Q: What does LAK + Landauer transport give for the Σ59 (553)[1-10] symmetric tilt grain boundary in CsCl-type NiAl (remark: the same calculation in r2SCAN missed its lab check on pure metals' clean boundaries)?
A: The specific resistance is 0.861 fΩ m², the R̄ is 47.8 % and the areal Landauer conductance is 0.5549 ×10¹⁵ S/m².

Task: estimate the PBEsol + Landauer transport result for the bcc Mo(110) / 3.6 C atoms per nm² / bcc Mo(110) junction (listed from the bottom up, close-packed rows parallel) (remark: the same calculation in r2SCAN missed its lab check on sharp joins of pure metals; an idealized interface).
Answer: specific resistance 0.382 fΩ m², R̄ 31.3 % and areal Landauer conductance 0.8199 ×10¹⁵ S/m²

Task: estimate the r2SCAN + Landauer transport result for the (325̄2) twin boundary of MoP with the WC structure (remark: this method missed its lab check on pure metals' clean boundaries).
Answer: specific resistance 3.10 fΩ m², R̄ 66.3 % and areal Landauer conductance 0.2137 ×10¹⁵ S/m²

Task: estimate the PBEsol + Landauer transport result for Al substituting for Cu at the asymmetric 37° grain boundary (-4 -3 5)/(-1 0 1) in θ-CuAl2 (lowest arrangement found, 6.94 antisite atoms per nm²) (remark: the same calculation in r2SCAN missed its lab check on pure metals' clean boundaries; a lower structure may exist; may not be converged).
Answer: specific resistance 0.597 fΩ m², R̄ 37.6 % and areal Landauer conductance 0.6303 ×10¹⁵ S/m²

Task: estimate the LAK + Landauer transport result for the bcc Mo(110) / L12 Al3Zr(111) junction (listed from the bottom up, matched at 12:3 surface cells, strained by up to 2.9%, close-packed rows parallel) (remark: the same calculation in r2SCAN missed its lab check on sharp joins of pure metals; an idealized interface).
Answer: specific resistance 1.74 fΩ m², mean electron reflectivity seen from the lower Mo 67.9 %, averaged electron reflection probability from the overlying Al₃Zr side 53.7 % and areal Landauer conductance 0.3487 ×10¹⁵ S/m²

Task: estimate the r2SCAN + Landauer transport result for the superlattice intrinsic stacking fault on (1 1 1) with displacement vector 1/3[-1 -1 2] in L12 Al3Lu (remark: this method missed its lab check on pure metals' clean boundaries).
Answer: specific resistance 0.583 fΩ m², R̄ 24.1 % and areal Landauer conductance 0.4128 ×10¹⁵ S/m²

Task: estimate the LAK + Landauer transport result for the (303̄4)[12̄10] symmetric tilt GB in hcp Ru (remark: the same calculation in r2SCAN missed its lab check).
Answer: specific resistance 0.448 fΩ m², R̄ 43.0 % and areal Landauer conductance 0.9597 ×10¹⁵ S/m²

Q: What does r2SCAN + Landauer transport give for the (011) twin boundary in C54 TiSi₂ (with a the shortest axis and c the longest) (remark: this method missed its lab check on pure metals' clean boundaries)?
A: The specific resistance is 0.824 fΩ m², the R̄ is 33.5 % and the areal Landauer conductance is 0.4068 ×10¹⁵ S/m².

Q: What does LAK + Landauer transport give for the bcc Mo(110) / C11b MoSi2(110) junction (listed from the bottom up, matched at 10:4 surface cells, strained by up to 0.7%, each crystal's close-packed rows turned from the last one's by 4°) (remark: the same calculation in r2SCAN missed its lab check on sharp joins of pure metals; an idealized interface; sensitive to the cell, as the crystal has few channels)?
A: The specific resistance is 10.3 fΩ m², the mean electron reflectivity seen from the lower Mo is 94.2 %, the averaged electron reflection probability from the overlying MoSi₂ side is 38.1 % and the areal Landauer conductance is 0.06444 ×10¹⁵ S/m².

Q: What does PBEsol + Landauer transport give for the C40 TaSi₂(0001)/C40 TaSi₂(0001) interface with 6.7 × 10¹⁴ O atoms/cm² (listed from the bottom up, close-packed rows parallel) (remark: the same calculation in r2SCAN missed its lab check on sharp joins of pure metals; an idealized interface; a lower structure may exist)?
A: The specific resistance is 6.18 fΩ m², the R̄ is 68.2 % and the areal Landauer conductance is 0.1104 ×10¹⁵ S/m².

Task: estimate the PBEsol with spin–orbit coupling + Landauer transport result for the bcc W(110) / 4 atomic planes of bcc Ta(110) / hcp Ru(0001) junction (listed from the bottom up, matched at 5:5:6 surface cells, strained by up to 2.7%, each crystal's close-packed rows turned from the last one's by 0° then 19°) (remark: the same calculation in r2SCAN missed its lab check on sharp joins of pure metals; an idealized interface).
Answer: specific resistance 2.25 fΩ m², mean electron reflectivity seen from the lower W 57.2 %, average reflection probability R for electrons incident from the upper Ru side 81.7 % and areal Landauer conductance 0.3084 ×10¹⁵ S/m²

Q: What does PBEsol + Landauer transport give for the L12 Al3Sc(111) / Si-terminated fluorite CoSi2(111) junction (listed from the bottom up, matched at 3:7 surface cells, strained by up to 0.3%, each crystal's close-packed rows turned from the last one's by 11°) (remark: the same calculation in r2SCAN missed its lab check on sharp joins of pure metals; an idealized interface)?
A: The specific resistance is 1.96 fΩ m², the average reflection probability for electrons incident from the lower Al₃Sc is 47.2 %, the averaged electron reflection probability from the overlying CoSi₂ side is 65.2 % and the areal Landauer conductance is 0.2872 ×10¹⁵ S/m².